First-principles data

Q: What does LAK on r2SCAN geometries give for a Ga atom (bonded to 4 O; to 5 O without the defect; 2.24 Å from the defect) at an O vacancy (charge +2; the missing O was bonded to 3 In and 1 Ga; nearest metals In at 2.2 Å, Ga at 2.2 Å, In at 2.4 Å, In at 2.9 Å and Zn at 3.5 Å) in amorphous InGaZnO4 (remark: such values missed their lab check; a learned potential made the glass)?
A: The quadrupole coupling C_Q of ⁷¹Ga is 7.3 MHz.